First-principles data

Task: estimate the r2SCAN+rVV10 result for Sn2PdTl2Cs2Te9 (No. 69) (temperature: 300).
Answer: r2SCAN-BTE phonon thermal conductivity at 300 K, maximised over all directions 0.47 W/(m K), mean κ_lat at 300 K with no phonon–isotope scattering (r2SCAN phonon BTE) 0.35 W/(m K), τ_4ph⁻¹/τ_tot⁻¹ for heat-carrying modes (r2SCAN-BTE, T = 300 K) 21.4 %, thermal-conductivity-weighted median phonon mean free path at 300 K from r2SCAN BTE calculations 2.9 nm, κph,a (300 K, r2SCAN BTE) 0.27 W/(m K) and κph(300 K) parallel to b from the Peierls–Boltzmann equation at the r²SCAN level 0.30 W/(m K)

Task: estimate the r2SCAN result for SnZn2SiAs4 (No. 82).
Answer: r2SCAN-BTE phonon thermal conductivity at 300 K, maximised over all directions 15.11 W/(m K)

Q: What does r2SCAN give for CsInTeO3BrCl (No. 14)?
A: The r2SCAN-BTE phonon thermal conductivity at 300 K, maximised over all directions is 0.41 W/(m K).

Task: estimate the r2SCAN+rVV10 result for ordered In0.5Al0.5Sb (No. 115) (temperature: 300).
Answer: r2SCAN-BTE phonon thermal conductivity at 300 K, maximised over all directions 16.98 W/(m K), mean κ_lat at 300 K with no phonon–isotope scattering (r2SCAN phonon BTE) 15.83 W/(m K), τ_4ph⁻¹/τ_tot⁻¹ for heat-carrying modes (r2SCAN-BTE, T = 300 K) 17.5 %, thermal-conductivity-weighted median phonon mean free path at 300 K from r2SCAN BTE calculations 213.2 nm, κph,a (300 K, r2SCAN BTE) 16.98 W/(m K) and κph(300 K) parallel to b from the Peierls–Boltzmann equation at the r²SCAN level 16.98 W/(m K)

Task: estimate the r2SCAN result for wurtzite beryllium selenide (temperature: 300).
Answer: r2SCAN-BTE phonon thermal conductivity at 300 K, maximised over all directions 81.53 W/(m K), mean κ_lat at 300 K with no phonon–isotope scattering (r2SCAN phonon BTE) 187.78 W/(m K), τ_4ph⁻¹/τ_tot⁻¹ for heat-carrying modes (r2SCAN-BTE, T = 300 K) 7.4 %, thermal-conductivity-weighted median phonon mean free path at 300 K from r2SCAN BTE calculations 115.6 nm, κph,a (300 K, r2SCAN BTE) 81.53 W/(m K) and κph(300 K) parallel to b from the Peierls–Boltzmann equation at the r²SCAN level 81.53 W/(m K)

Task: estimate the r2SCAN+rVV10 result for InCd2AgS4 (No. 8).
Answer: r2SCAN-BTE phonon thermal conductivity at 300 K, maximised over all directions 1.50 W/(m K)

Q: What does r2SCAN+rVV10 give for Ca2BaP2 (No. 164)?
A: The r2SCAN-BTE phonon thermal conductivity at 300 K, maximised over all directions is 4.54 W/(m K) and the fraction of lattice thermal conductivity κL retained in 50 nm grains at 300 K in r2SCAN with van der Waals interactions is 54 %.

Task: estimate the r2SCAN result for Be4ZnSe5 (No. 160) (temperature: 300, grain: 20).
Answer: r2SCAN-BTE phonon thermal conductivity at 300 K, maximised over all directions 35.69 W/(m K), mean κ_lat at 300 K with no phonon–isotope scattering (r2SCAN phonon BTE) 36.34 W/(m K), τ_4ph⁻¹/τ_tot⁻¹ for heat-carrying modes (r2SCAN-BTE, T = 300 K) 7.5 %, thermal-conductivity-weighted median phonon mean free path at 300 K from r2SCAN BTE calculations 76.1 nm, κph,a (300 K, r2SCAN BTE) 35.69 W/(m K) and κph(300 K) parallel to b from the Peierls–Boltzmann equation at the r²SCAN level 35.69 W/(m K)